| Formula | Space group | Theory | Remark | Result |
|---|---|---|---|---|
| MgGaAlSe₂STe | P1, triclinic | LAK | - | energy of mixing from MgGaAlSe3Te and MgGaAlS3Te in the P1 structure 2.658 meV/atom |
| Mg2Sc2Ni | Fmmm | r²SCAN+rVV10 | doubtful: the k-mesh, or the interpolation on it, may be too coarse | volume 20.1 Å³ per atom |